- RbVCl6 (rubidium vanadium chloride) in R-3, start: r²SCAN: GW (G₀W₀@r²SCAN) theoretical electronic band gap 2.15 eV
- AgAlSn2P4 (silver aluminum tin phosphide) in I-4: r²SCAN+rVV10 theoretical electronic band gap 0.84 eV
- KBiO2 in C2/c: DFT (PBEsol) theoretical electronic band gap 1.69 eV
- LuYB2O6 in P-1: DD-r²SCANH with spin-orbit coupling theoretical electronic band gap 8.81 eV